{"formula": "thermal ALD of MoSi2 on Si-terminated tetragonal MoSi2(112) from MoI4, then SiH2I2", "case": "doses: 10 Pa for 2 s then 100 Pa for 10 s, with 5 s purges", "xc": "a mean-field microkinetic model on r2SCAN+rVV10//rev-vdW-DF2 (worse than guessing on published processes)", "remark": "this model missed its lab check; growth from the precursor alone may be false; some by-products' volatility is assumed; saturation is unsure, as dense layers rebuild the surface; self-limited growth, off the film's composition; the amount may depend on the film's assumed reach", "net areal density of Mo atoms added per cycle at 200 °C [atoms/nm²]": 3.6, "net areal density of Si atoms added per cycle at 200 °C [atoms/nm²]": 4.7}
{"formula": "CaF2", "sg": "Fm-3m", "case": "vacant calcium site (Va_Ca), lowest-energy configuration for each charge state", "xc": "r2SCAN meta-GGA", "remark": "not checked against measurements", "elastic dipole P at charge -2, Fermi level at the valence band maximum, with Pij = P δij (positive for expansion of the host) [eV]": 9.3}
{"formula": "gaseous IrCp(CO)(CNMe)⁻", "case": "doublet, anion of: carbonyl(cyclopentadienyl)(methyl isocyanide)iridium", "xc": "ωB97X-D3(BJ)", "remark": "the ion is at best metastable", "shortest Ir–C bond length (central atom to ligand) [Å]": 1.797, "longest Ir–C distance from the central atom to a ligand [Å]": 2.390, "bond angle ∠(C–Ir–C) [degrees]": 91, "smallest C–Ir–Cp bond angle [degrees]": 126, "largest C–Ir–Cp(centroid) angle [degrees]": 143}
{"formula": "ZnO", "case": "vacancy-hydrogen pair (Va_O–H_i), net magnetization 0 μB (q = +3), 1 μB (q = +2), metastable geometry for q = +2", "xc": "r2SCAN meta-GGA", "remark": "one charge is never the lowest (negative U); the pair isn't bound at some charges; such values missed their lab check", "Franck–Condon energy EFC in final charge state +3, from the ground-state geometry of initial charge state +2 [eV]": 1.06, "Huang–Rhys factor in charge state +3, starting from the geometry of charge state +2": 66, "effective phonon energy ħΩ in charge state +3, along the +3/+2 configuration coordinate [meV]": 13, "effective phonon energy ħΩ in charge state +2, along the +3/+2 configuration coordinate [meV]": 12}
{"formula": "amorphous ZrO2 between TiN(001) electrodes with 5.2 more O per nm²", "case": "Zr atom (bonded to 7 O at 2.05 to 2.29 Å; 3.6 Å into the amorphous ZrO2 from the electrode's outer plane) in a stack", "xc": "LAK ΔSCF on r2SCAN geometries", "remark": "atoms' shifts narrowly missed their lab check; one small model of the interface; the shift's zero is unsure by a few tenths of an eV", "ΔEB(Zr 3d) relative to the a-ZrO2 average taken 3–5.5 Å from the metal electrode [eV]": -0.23}
{"formula": "amorphous Al2O3 with 7.2 OH per nm²", "case": "reaction O-H* + AlMe2(OiPr) → O-AlMe(OiPr)* + CH4 (AlMe2(OiPr) = isopropoxodimethylaluminium) at a full inhibitor layer of acetic acid (bound by AcOH + OH* → C2H3O2* + H2O; 5.4 per nm²), less one molecule per cell,, 1.11 nm² cell", "xc": "r2SCAN+rVV10", "remark": "not checked against measurements; one patch of a glass that a learned potential made; the reference layer relaxed to a lower form; the slab has a lower form", "TS energy relative to separated reactants [eV]": -0.14, "ΔE‡ (from the adsorbed state) [eV]": 1.56, "inhibitor-induced shift in transition-state energy (inhibited minus uninhibited surface, each at its best site) [eV]": 1.76, "E(adsorbed products) − E(separated reactants) [eV]": -0.80, "reaction energy including product desorption, relative to the separated reactants [eV]": -1.04}
{"formula": "(2,4-dimethylpentadienyl)(ethylcyclopentadienyl)ruthenium adsorbed on Si(100)-(2×1), with one OH and one H on each dimer, and every OH on the same side of the row", "case": "undissociated, 0.85 molecules/nm²", "xc": "ωB97M-V//r2SCAN+rVV10", "remark": "not checked against measurements", "adsorption energy, negative when adsorption is favourable [eV]": -1.00}
{"formula": "*AlBr2Cl → *AlBrCl + *Br on Al3Ti(110) (Al-terminated)", "xc": "harmonic transition-state theory on rev-vdW-DF2", "remark": "this method missed its lab check on barriers", "log10 of the rate constant of the forward reaction in s⁻¹ at 200 °C": 11.2, "log10 of the rate constant of the forward reaction in s⁻¹ at 300 °C": 11.5, "log10 of the rate constant of the forward reaction in s⁻¹ at 400 °C": 11.6, "lg(k_rev/s⁻¹) at 300 °C, site-normalised, unit coverages": 11.9, "log10 of the reactive uptake coefficient per gas-surface collision at T = 300 °C": 0.0}
{"formula": "O_i in a-In-Ga-Zn-O (In:Ga:Zn = 1:3:2)", "case": "where the defect of charge 0 is a peroxide species, each O coordinated to Ga and Zn, the first at 1.92 and 2.12 Å, the second at 1.89 and 2.00 Å, respectively", "xc": "DD-PBE0", "remark": "a learned potential made the glass; not checked against measurements, and a related check on crystals missed; one site in one model", "trap depth Ec − Et (2-/0) [eV]": 1.57, "trap level Et − Ev (2-/0) [eV]": 2.39}
{"formula": "wurtzite AlN with Be on 12.5% of the cation sites and Hf on 12.5% of the cation sites", "case": "stress-free, one quasi-random Al36Be6Hf6N48 cell", "xc": "r2SCAN+rVV10", "average AIM (Bader) charge of Al [e]": 2.50, "average AIM (Bader) charge of Hf [e]": 2.33, "average AIM (Bader) charge of Be [e]": 1.73, "average AIM (Bader) charge of N [e]": -2.38}
{"formula": "bare W(110)", "case": "reaction ZrCl4 → ZrCl3* + Cl* at a full inhibitor layer of aniline (bound by aniline → C6H6N* + ½ H2; 2.0 per nm²), less one molecule per cell,, 1.48 nm² cell", "xc": "optB88-vdW//r2SCAN+rVV10", "remark": "not checked against measurements", "TS energy relative to separated reactants [eV]": -3.18, "ΔE‡ (from the adsorbed state) [eV]": 0.27, "E(adsorbed products) − E(separated reactants) [eV]": -3.17}
{"formula": "bare copper(111)", "case": "reaction [C4H10O3P]* + MoCl5 → Cl* + [C4H10O3P]MoCl4* at a full inhibitor layer of butylphosphonic acid (bound by BuPO3H2 → PC4H10O3* + ½ H2; 5.4 per nm²), less one molecule per cell,, in-plane cell area 1.48 nm², pressure of the gas 10 Pa", "xc": "transition-state theory on optB88-vdW//r2SCAN+rVV10", "remark": "not checked against measurements; each molecule is taken to wait as the bound ion; from a constrained structure, not a true saddle; the adsorbed precursor is ionized, so this holds only at about one per cell; the reference layer relaxed to a lower form; the top may be a constrained point on the way into the layer; with estimated vibrations", "log10 of the surface reaction rate constant relative to the adsorbed state, k in s⁻¹, T = 400 °C": 2.8}
{"formula": "I atom loss from gaseous C2F3I to form C2F3", "case": "parent molecule: trifluoroiodoethylene", "xc": "r2SCAN-D4//ωB97X-D3(BJ)", "remark": "not checked against measurements", "bond dissociation energy at 0 K [eV]": 2.77}
{"formula": "wurtzite Al0.83Sc0.17N alloyed with La at 16.7% of the cation sites", "case": "stress-free, Al32Sc8La8N48 SQS supercell, one configuration", "xc": "DFT (PBEsol)", "remark": "the same calculation in r2SCAN+rVV10 missed its lab check", "high-frequency dielectric constant perpendicular to the c axis": 6.11, "out-of-plane optical dielectric constant (parallel to c)": 6.20}
{"formula": "amorphous InGaZnO4", "case": "Ga atom (bonded to 4 O; 3.81 Å from the defect) at an O vacancy holding two H (charge 0; as two H on metals; the missing O was bonded to 1 Ga and 2 Zn; nearest metals Zn at 1.5 Å, Zn at 2.7 Å, Zn at 2.8 Å, Zn at 3.5 Å and Ga at 3.5 Å)", "xc": "r2SCAN meta-GGA", "remark": "not checked against measurements; a learned potential made the glass; the structure isn't a minimum in HSE06; includes a lasting rearrangement of the glass; with the core hole its sign may differ", "initial-state ΔBE(Ga 1s) vs. the Ga mean in the defect-free film [eV]": 0.03, "initial-state gallium 1s core-electron binding energy minus that of the same atom without the defect [eV]": 0.34}
{"formula": "β-ZrF4(-111) slab", "case": "reaction Zr* + 4 F* + Zn(C2H5)2(g) → Zr vacancy + ZrF3(C2H5)(g) + ZnF(C2H5)(g) at a top Zr atom (originally bonded to 6 F), surface unit cell of 1.80 nm²", "xc": "rev-vdW-DF2//r2SCAN+rVV10", "remark": "r2SCAN+rVV10 missed its lab check on which materials etch", "ΔE_overall per atom removed [eV]": 3.14}
{"formula": "gas-phase reaction TiCp(OMe)3 + H2 → TiCpH(OMe)2 + MeOH", "xc": "transition-state theory on ωB97M-V//PBE0-D3(BJ)", "remark": "not checked against measurements", "log10(k_obs/s⁻¹) under pseudo-first-order conditions, 100 Pa co-reactant, 200 °C": -13.0, "log10(k_obs/s⁻¹) under pseudo-first-order conditions, 100 Pa co-reactant, 300 °C": -10.1, "log10(k_obs/s⁻¹) under pseudo-first-order conditions, 100 Pa co-reactant, 400 °C": -8.1}
{"formula": "neutral Se atom interacting with a neutral Te atom in vacuum", "case": "lowest state found, impact parameter b = 0, vs. Ecm", "xc": "scalar-relativistic ωB97M-V", "remark": "not checked against measurements", "minimum internuclear distance at a collision energy of 1 eV [Å]": 1.892, "minimum internuclear distance at a collision energy of 3 eV [Å]": 1.824, "minimum internuclear distance at a collision energy of 10 eV [Å]": 1.671, "minimum internuclear distance at a collision energy of 30 eV [Å]": 1.460, "minimum internuclear distance at a collision energy of 100 eV [Å]": 1.173, "minimum internuclear distance at a collision energy of 300 eV [Å]": 0.919}
{"formula": "aqueous [Ir(OH)5(H2O)]²⁻", "case": "octahedral, singlet", "xc": "B3LYP-D4/C-PCM with no outer waters", "shortest Ir–OH bond length [Å]": 2.032, "longest Ir–OH bond length [Å]": 2.084, "Ir–O distance to the aqua ligand [Å]": 2.152}
{"formula": "Ge DB backed by three Ge atoms near the Ge(001)/SiO2 interface", "case": "0.7 Å into the Ge from interface 1, total charge 0, reaction: Ge• + H2 → Ge-H + H", "xc": "LC-ωPBE + transition-state theory with a kT/h prefactor", "remark": "one path at one site in one model; not checked against measurements", "log10 of the ZPE-corrected forward rate constant in s⁻¹ at 125 °C": -2.6, "log10 of the ZPE-corrected forward rate constant in s⁻¹ at 400 °C": 4.0}
{"formula": "neutral Na atom interacting with a neutral Kr atom in vacuum", "case": "most stable electronic state found, E = 0 for the dissociated atoms", "xc": "scalar-relativistic Hartree-Fock", "remark": "not checked against measurements", "two-body interaction energy at 0.5 Å separation [eV]": 835.8, "two-body interaction energy at 0.6 Å separation [eV]": 493.7, "two-body interaction energy at 0.7 Å separation [eV]": 291.4, "two-body interaction energy at 0.8 Å separation [eV]": 177.6, "two-body interaction energy at 0.9 Å separation [eV]": 114.2, "two-body interaction energy at 1 Å separation [eV]": 77.47}
{"formula": "wurtzite AlN doped with Sc (41.7% of all cation sites), with the dopants restricted to alternating c-planes", "case": "monodomain state, Al28Sc20N48 cell at its equilibrium lattice parameters", "xc": "HSE06 hybrid DFT", "elastic stiffness constant C11 [GPa]": 297, "elastic stiffness constant C12 [GPa]": 131, "elastic stiffness constant C13 [GPa]": 132, "elastic stiffness constant C33 [GPa]": 216, "elastic stiffness constant C44 [GPa]": 84}
{"formula": "SiHBr adsorbed on Si-terminated TaSi2(10-12)", "xc": "rev-vdW-DF2", "remark": "this method missed its lab check; the surface itself rearranges", "E_form (ref. SiH4(g), HBr(g), H2(g)) [eV]": -1.81}
{"formula": "the aqueous conversion of [CoCl2(OH)(H2O)3] (octahedral, singlet) to [CoCl2(OH)(H2O)2] (trigonal bipyramidal, quintet)", "case": "balanced by liquid water", "xc": "ωB97M-V/SMD//B3LYP-D4 with 12 explicit outer waters and a learned potential's vibrations", "remark": "not checked against measurements; unsure by about 10 kJ/mol; a species often fell apart among outer waters", "ΔG° at 25 °C [kJ/mol]": 8.0}